interstitial H near the SiO$_2$/4H-SiC interfaces on both polar faces, 0.6 Å into the amorphous SiO2 from interface 1, the Si face, (0001), of 4H-SiC against SiO2, bonded to 1 Si at charge +1, bonded to 1 Si at charge -1 by HSE06 (remark: one site in one model) → net spin moment (charge state +1) 0.00 μB, length of the H atom's shortest bond, to Si (charge state +1) 1.476 Å, intrinsic atomic orbital (IAO) charge of the H atom (charge state +1) -0.13 e
H interstitial near the amorphous SiO$_2$/amorphous InGaZnO$_4$ interface, amorphous InGaZnO$_4$ layer, 1.9 Å away from interface 2, bonded to 1 oxygen when the charge is +1 and to 1 zinc when it is -1 by HSE06 (remark: one site in one model; the H stays a proton, with its electrons on the stack's own atoms) → net spin moment (charge state 0) 1 μB, length of the H atom's shortest bond, to O (charge state 0) 0.974 Å, intrinsic atomic orbital (IAO) charge of the H atom (charge state 0) 0.34 e, largest Hirshfeld spin of one atom, on In (charge state 0) 0.33 μB